First-principles data

Formula & Symmetry & Functional & Result \\
\hline
Cu2PdGe & I-4m2 & r2SCAN meta-GGA & mean Cu Bader volume 11.3 Å³; mean Pd Bader volume 15.8 Å³; mean Ge Bader volume 14.4 Å³ \\
CaAu7Ga2Sn2 & Cmmm & r2SCAN meta-GGA & imaginary part of the interband dielectric function at 0.5 eV 91; imaginary part of the interband dielectric function at 0.75 eV 83; imaginary part of the interband dielectric function at 1 eV 71; imaginary part of the interband dielectric function at 1.25 eV 48; imaginary part of the interband dielectric function at 1.5 eV 37; imaginary part of the interband dielectric function at 2 eV 23 \\
Sb6O5F8 & P1 & r²SCAN+rVV10 & elastic stiffness C24 -3.0 GPa; elastic stiffness C25 0.2 GPa; elastic stiffness C26 1.5 GPa; elastic stiffness C34 1.2 GPa; elastic stiffness C35 -2.4 GPa; elastic stiffness C36 -2.4 GPa \\
francium peroxide & Immm & r²SCAN+rVV10 & O 2p electron count per atom (filled states) 4.7; normalized first moment of the occupied O 2p projected density of states about the VBM -2.82 eV \\
Ti3VMo & P21/m & r2SCAN meta-GGA & total magnetic moment per atom 0.0 Bohr magnetons per atom \\
K2EuWO4(PO4) & Ibca & r2SCAN meta-GGA & E_f -2.7 eV/atom \\
Y2Pt6Ge & C2/m & r2SCAN meta-GGA & density of states at the Fermi energy including spin-orbit interaction 0.36 per eV per atom \\
Sr3SnN & Pm-3m & r²SCAN+rVV10 & volume-normalised absorption cross-section of a small spherical particle in water over 400–700 nm 7.1 μm²/μm³; volume-normalised absorption cross-section of a small spherical particle in water over 700–1350 nm 18 μm²/μm³ \\
Ta2TeSe2 & C2/m & HSE06 hybrid DFT & computed band gap including spin-orbit coupling 0.00 eV \\
Rb2CuCoF6 & Cmmm & r²SCAN+U & E_f -2.5 eV/atom \\
CaYRh2In4 & Amm2 & r2SCAN meta-GGA & unscreened plasma energy of the conduction electrons 4.27 eV; unscreened plasma energy (minimum over polarisation directions) 3.82 eV; lowest-energy plasmon 12.29 eV; −ε1/ε2 at 633 nm 0.09; solar absorptance of an opaque sample 41 %; visible transmittance T_vis at a film thickness of 10 nm 31 % \\
Cu3ZnAl2 & P4/mmm & r2SCAN meta-GGA & nearest-neighbour Cu–Al distance 2.53 angstrom; nearest-neighbour Cu–Zn distance 2.55 angstrom \\
EuAl4S7 & Pmn21 & HSE06 hybrid DFT & computed VBM–CBM gap 3.4 eV \\
Gd3OSF5 & Pm & HSE06 hybrid DFT & computed VBM–CBM gap 4.7 eV \\
SmPdSi & Pnma & r2SCAN meta-GGA & elastic stiffness C11 151 GPa; elastic stiffness C12 64.1 GPa; elastic stiffness C13 75.6 GPa; elastic stiffness C22 201 GPa; elastic stiffness C23 96.2 GPa; elastic stiffness C33 161 GPa \\
CaIn6 & P4/nbm & r2SCAN meta-GGA & R(450 nm) 72 %; R(550 nm) 72 %; R(633 nm) 70 %; R(650 nm) 70 % \\
Pu7SbBr12 & R-3 & r²SCAN+U & E_f -1.8 eV/atom \\
Ca2Au4Ga3Sn & P-4m2 & r2SCAN meta-GGA & computed VBM–CBM gap 0.0 eV \\
PtCu4Au4 & I4/mmm & r2SCAN meta-GGA & Pt 5d electron count per atom (filled states) 9.3; Pt 5d-band center vs. EF (occupied states) -2.90 eV; Cu 3d electron count per atom (filled states) 9.8; Cu 3d-band center vs. EF (occupied states) -2.38 eV; Au 5d electron count per atom (filled states) 9.7; Au 5d-band center vs. EF (occupied states) -4.66 eV \\
ZnCr2O6 & C2/m & HSE06 hybrid DFT & computed minimum direct band gap 2.86 eV \\
NaPb2MnBr8 & P2/m & HSE06 hybrid DFT & computed band gap in one spin channel 3.85 eV \\
AcInO2Se & P21/m & r2SCAN meta-GGA & In 5s electron count per atom (filled states) 0.7; normalized first moment of the occupied In 5s projected density of states about the VBM -5.20 eV; In 5p electron count per atom (filled states) 0.9; normalized first moment of the occupied In 5p projected density of states about the VBM -3.43 eV; Ac 6d electron count per atom (filled states) 1.2; normalized first moment of the occupied Ac 6d projected density of states about the VBM -2.69 eV \\
ScZrCuGa & F-43m & r2SCAN meta-GGA & electronic DOS at the Fermi energy 0.44 per eV per atom \\
BaCu3P3 & Pm-3n & r2SCAN meta-GGA & cell volume per atom 19 Å³ per atom \\